pristine monoclinic ZrO2(-111), surface O atom (bonded to 3 Zr, and to Hf of the adsorbate; 0.5 Å below the adsorbate-free surface's top heavy atom) beside the adsorbed product of the step Hf(NMe2)3* → Hf(NMe2)2* + NMe2* (earlier: Hf(NMe2)4 dissociates at its bond to NMe2), 0.75 nm⁻² coverage
functional: r2SCAN+rVV10
remark: the product may have lower forms
shortest bond length O-Zr: 2.33 Å
longest bond length O-Zr: 2.47 Å
bond length O-Hf (to the adsorbate): 1.99 Å